Calculations on the reaction Mo(C6H6)* → Mo(cyclo[CCHCHCHCHCH])* + H* on Mo(110) with RPBE//rev-vdW-DF2 (remark: this method puts whole depositions too far uphill) yield a reaction energy relative to isolated adsorbed species, without coadsorbate interactions of -0.36 eV.